Calculated properties

| Compound | Symmetry | System | Theory | Remark | Result |
|---|---|---|---|---|---|
| HfN | Fm-3m | vacancy-mediated Rh diffusion, Hf sublattice, paired with V_Hf, rich limits at the elemental references or the onset of spontaneous vacancy formation, other compounds not considered | r2SCAN | this method missed its lab check; diffusion in real samples may be far faster | diffusion activation energy at the equilibrium vacancy concentration under Hf-rich conditions 3.77 eV; diffusion activation energy at the equilibrium vacancy concentration under N-rich conditions 2.88 eV |
| gaseous Ni(acac) | - | name: (acetylacetonato)nickel | G0W0@ωB97X-D3(BJ)//ωB97X-D3(BJ) | not checked against measurements | binding energy of occupied level 25, counted from the highest, with levels of like energy grouped 19.2 eV; binding energy of occupied level 26, counted from the highest, with levels of like energy grouped 22.4 eV; binding energy of occupied level 27, counted from the highest, with levels of like energy grouped 23.8 eV; binding energy of occupied level 28, counted from the highest, with levels of like energy grouped 24.5 eV; binding energy of occupied level 29, counted from the highest, with levels of like energy grouped 31.3 eV |
| perovskite BaZrO3 with 1 Cd for Ba in 8 formula units | - | stress-free, space group Pm, pseudocubic axes a ≤ b ≤ c, single domain at 0 K and fixed strain | LDA | not checked against measurements; the cell is polar, so this may be a frozen ferroelectric's response | ΔD/(ε0 ΔE) along a between E = ±1 MV/cm 38.8; ΔPa at E = 1 MV/cm 3.35 μC cm⁻²; energy-storage density W at E = 1 MV/cm (E ∥ a) 1.67 J/cm³ |
| fully OH-passivated Si(111) (one group on each first-layer atom) | - | band of the antisymmetric Si-C stretch of CH3 bonded to Si (mixed with the rock of CH3 bonded to Si; 2 modes per cell) at the reacting site after the step O-H* + SiMe3(NMe2) → O-SiMe3* + HNMe2, cell area 1.2 nm² | rev-vdW-DF2 | not checked against measurements; an idealized termination; the product may have lower forms | IR intensity per cell with the field normal to the surface 0.1 km/mol |
| bare TiN(100) surface | - | C atom (in C4H10O3P; bonded to 3 H and C) of reacted BuPO3H2 (split into C4H10O3P (on Ti) and H (on Ti)), θ = 0.56 nm⁻² | r²SCAN ΔSCF on r²SCAN+rVV10 geometries | not checked against measurements; other products may be lower | initial-state part of the C 1s shift (relative to C bonded to 3 H and C in gaseous BuPO3H2, after adding the adsorbate-free surface's work function) -0.68 eV |
| cuprite Cu2O | - | Mg_Cu–Mg_Cu complex, defect charge of +2 | r2SCAN | such values missed their lab check, which had only other elements | defect-induced change in the 2p binding energy of one copper atom 4.6 Å from the center of the defect (initial-state model, relative to the perfect crystal) 0.98 eV; defect-induced change in the 2p binding energy of one copper atom 4.7 Å from the center of the defect (initial-state model, relative to the perfect crystal) 1.05 eV; defect-induced change in the 2p binding energy of one copper atom 5.4 Å from the center of the defect (initial-state model, relative to the perfect crystal) 0.65 eV; defect-induced change in the 2p binding energy of one copper atom 5.7 Å from the center of the defect (initial-state model, relative to the perfect crystal) 1.36 eV |
| rhombohedral BaTiO3 | - | Gd_Ti, chemical potentials referenced to the elemental phases | rev-vdW-DF2 with HSE06 band edges | the guest's 4f shell is frozen; not checked against measurements | defect formation energy with EF halfway between the VBM and CBM 1.52 eV; favoured charge state with the Fermi energy at the middle of the band gap -1 e |
| gas-phase dissociative electron attachment e⁻ + VEt3(OH) → VEt2(OH)⁻ (rearranged) + C2H5 | - | - | ωB97M-V//ωB97X-D3(BJ) | not checked against measurements | thermochemical reaction threshold ΔE(0 K) 1.05 eV |
| Mg diffusion within the Σ5 symmetric tilt grain boundary with (210) boundary plane and [001] tilt axis in fcc Al | - | - | RPBE | the same calculation in r2SCAN missed its lab check | solute segregation energy from the preferred site in bulk aluminum (negative for binding) -0.35 eV |
| GaP | - | Mg_Ga–O_P complex, defect charge of -2 | r2SCAN | such values missed their lab check, which had only other elements; one k-point can split like atoms by about 0.3 eV | defect-induced change in the 2p binding energy of one gallium atom 4.1 Å from the center of the defect (initial-state model, relative to the perfect crystal) -0.61 eV; defect-induced change in the 2p binding energy of one gallium atom 4.4 Å from the center of the defect (initial-state model, relative to the perfect crystal) -0.47 eV; phosphorus 2p initial-state chemical shift in binding energy, referenced to the perfect lattice and averaged over the 2 atoms in the lower-valued of 2 distinct sets lying 4.4 Å from the centre of the defect -0.85 eV; phosphorus 2p initial-state chemical shift in binding energy, referenced to the perfect lattice and averaged over the 2 atoms in the higher-valued of 2 distinct sets lying 4.4 Å from the centre of the defect -0.39 eV; ΔEB(Ga 2p) relative to the perfect crystal (initial state, mean of 2 atoms 4.5 Å from the defect centre) -0.72 eV |
| near-interface V_O–F complex for SiO2 on polar-face 4H-SiC | - | 3.1 Å into a-SiO2 from interface 1 (a-SiO2 on Si-face (0001) 4H-SiC) | r2SCAN | one site in one model; not checked against measurements | binding energy (positive if bound) relative to interstitial F 3.2 Å into the amorphous SiO2 (Fermi level at the VBM of 4H-SiC) 5.26 eV; binding energy (positive if bound) relative to interstitial F 3.2 Å into the amorphous SiO2 (Fermi level at mid-gap of 4H-SiC) 2.98 eV; binding energy (positive if bound) relative to interstitial F 3.2 Å into the amorphous SiO2 (Fermi level at the CBM of 4H-SiC) 0.98 eV |
| tetragonal (P42/nmc) HfO2 with K on 6.25% of the cation sites and compensating vacancies on 4.69% of the O sites | - | stress-free, one quasi-random Hf30K2O61 cell | r²SCAN+rVV10 | not checked against measurements; the tetragonal cell is distorted, and is tetragonal only on average; the cell is held, and may deform if free | direction-averaged optical permittivity 4.57 |
| beta-Si3N4 | - | Tc_Si, total magnetization (μB): 1 for q = -2, 0 for q = -3, metastable minimum for q = -2 | r2SCAN | one charge is never the lowest (negative U); such values missed their lab check | relaxation energy in charge state -2, from the equilibrium geometry of charge state -3 0.74 eV; Huang-Rhys parameter for charge state -2, from the relaxed geometry of charge state -3 17; effective mode energy in charge state -2, one-dimensional -2/-3 configuration coordinate 35 meV; relaxation energy in charge state -3, from the equilibrium geometry of charge state -2 0.77 eV; Huang-Rhys parameter for charge state -3, from the relaxed geometry of charge state -2 17; effective mode energy in charge state -3, one-dimensional -2/-3 configuration coordinate 38 meV |
| [WOCl2(OH)2(H2O)]- (solvent: water) | - | distorted Oh, 2S+1 = 2 | ωB97M-V/SMD//B3LYP-D4 with no outer waters | - | IAO-derived charge on the tungsten atom 1.71 e; mean IAO charge of the coordinated chlorine atoms -0.58 e; IAO charge on the water ligand 0.11 e; IAO group charge averaged over the hydroxide ligands -0.49 e; O(oxo) IAO charge -0.67 e; highest IAO charge on any H atom 0.429 e |
| hydroxylated α-cristobalite SiO2(101) with 4.9 single silanols per nm² | - | reaction O-H* + CrO2Cl2 → O-CrO2Cl* + HCl (first ligand exchange), 1.63 nm² surface cell | transition-state theory on HSE06-D3(BJ)//r²SCAN+rVV10 | r2SCAN+rVV10 missed its lab check on barriers | log10 of the reaction rate per free site in s⁻¹ from the gas at 1 Torr and 100 °C -2.8; log10 of the reaction rate per free site in s⁻¹ from the gas at 1 Torr and 200 °C -2.2; log10 of the reaction rate per free site in s⁻¹ from the gas at 1 Torr and 300 °C -1.7; log10 of the reaction rate per free site in s⁻¹ from the gas at 1 Torr and 400 °C -1.4; base-10 logarithm of the rate constant (s⁻¹) at 100 °C, with the adsorbed state as the initial state 2.7; base-10 logarithm of the rate constant (s⁻¹) at 200 °C, with the adsorbed state as the initial state 4.6 |
| amorphous Ga-Zn oxide (Ga:Zn = 1:2) | - | O atom (bonded to 4 Zn; 2.93 Å from the defect) at an O vacancy (charge +2; the missing O was bonded to 1 Ga and 3 Zn; nearest metals Zn at 2.3 Å, Zn at 2.4 Å, Zn at 2.7 Å, Ga at 3.0 Å and Ga at 3.5 Å) | LAK on r²SCAN geometries | such values missed their lab check; a learned potential made the glass | ¹⁷O NMR quadrupolar coupling parameter C_Q 1.03 MHz |
| glassy InGaZnO4 | - | Zn atom (neighbours O at 1.92, 2.00 and 2.01 Å; nearest metal Ga at 2.89 Å; 1.97 Å from the defect) at an O vacancy holding one H (charge 0; as H on metal; the missing O was bonded to 1 Ga and 2 Zn; nearest metals Zn at 1.8 Å, Ga at 1.9 Å, Zn at 2.0 Å, Zn at 2.7 Å and Zn at 3.3 Å) | LAK on r²SCAN geometries | a learned potential made the glass; it may ionize in a larger cell; this form is never the stable one in HSE06 | s-projected atomic spin population (PAW sphere) 0.013 electrons; p-electron spin moment of the atom within its PAW sphere 0.025 electrons; on-site d spin population (PAW sphere) 0.014 electrons |
| AlN(10-10), with one F on each top Al and one H on each top N | - | surface Al atom (bonded to 3 N, and to Cl of the adsorbate; 1.5 Å below the adsorbate-free surface's top heavy atom) beside reacted SiH2Cl2 (split into ClFH2Si (with F from the slab, with no bond to the surface) and Cl (on Al)), θ = 1.08 nm⁻² | HSE06 ΔSCF on r²SCAN+rVV10 geometries | its lab check passed, but had no case like this; other products may be lower | Al 2p3/2 relative binding energy (substrate line set to zero) 0.36 eV |
| Pca2₁ Hf0.75Zr0.25O2 with 3.12% Si on the cation sites | - | unstressed, one Hf23Zr8SiO64 special quasi-random structure, single-domain, long axis labelled 1, positive 3 along the polarization relative to the fluorite parent phase | r2SCAN | not checked against measurements | piezoelectric charge constant d33 -2.2 pm/V; piezoelectric charge constant d31 -6.1 pm/V; piezoelectric charge constant d32 -1.5 pm/V; piezoelectric charge constant d15 -7.5 pm/V; piezoelectric charge constant d24 10.9 pm/V; film piezoelectric modulus d33,f under substrate clamping, along c -3.97 pm/V |
| solid Mn(C17H29)(C13H23) (C17H29 has SMILES CC(C)(C)c1cc(C(C)(C)C)[c-](C(C)(C)C)c1, C13H23 has SMILES C=C(C=C([CH2-])C(C)(C)C)C(C)(C)C) | - | P21/c molecular crystal with 4 formula units in the primitive unit cell | PBE0-D4//rev-vdW-DF2 | the same calculation in rev-vdW-DF2 missed its lab check on differences between like compounds | static energy of sublimation ΔE_sub, phonons and molecular vibrations excluded 125.6 kJ mol⁻¹; latent heat of sublimation at 298 K, estimated by subtracting 2RT from the static energy 120.6 kJ mol⁻¹; dispersion component (D4) of the static energy of sublimation 159.4 kJ mol⁻¹ |
| H_i defect in amorphous In-W-Zn oxide, cation ratio In:W:Zn = 3:1:2 | - | 155-atom supercell, sample 4 | HSE06 (relaxed in HSE06) + transition-state theory with r²SCAN prefactors | a learned potential made the glass; the activation energy is too high, to judge by measurements on In-Ga-Zn oxides | defect diffusivity at 100 °C in charge state +1, as log10(D in cm²/s) -22.1; defect diffusivity at 200 °C in charge state +1, as log10(D in cm²/s) -17.9; defect diffusivity at 300 °C in charge state +1, as log10(D in cm²/s) -15.2; defect diffusivity at 400 °C in charge state +1, as log10(D in cm²/s) -13.2 |
| W | Im-3m | ordered alloy formed by replacing 1 out of every 16 W atoms with Cr, neutral W15Cr supercell, space group Pm-3m, uniaxial tension along [100], transverse stresses relaxed | RPBE | - | tensile stress (true) at 15% extension 26.5 GPa; tensile stress (true) at 17.5% extension 25.6 GPa |
| alpha-Al2O3 | R-3c | Cl_O–Y_Al complex, charge +2, spin 1/2, about C1 symmetry, nucleus: O with 4 Al at 1.87 to 2.01 Å, 2.47 Å from the atom with the most spin | r²SCAN on HSE06 geometries | in a test radical the isotropic part was over 25% off the all-electron value | isotropic hyperfine interaction with the oxygen-17 nucleus -17.4 MHz; ¹⁷O dipolar hyperfine coupling T (A∥ = a_iso + 2T) -19.4 MHz |
| reaction [Sn(C3H2O4)(OH)2(H2O)2](aq) ⇌ [Sn(C3H2O4)(OH)3(H2O)]⁻(aq) + H⁺(aq) | - | ligand, in any protonation state: malonate | ωB97M-V/SMD//B3LYP-D4 with 12 explicit outer waters plus a DLPNO-CCSD(T) correction found without them | the same calculation in ωB97M-V/SMD missed its lab check; the method's mean absolute error on like measurements is 1.9 log units | negative base-10 logarithm of the acid dissociation constant at 25 °C 4.5 |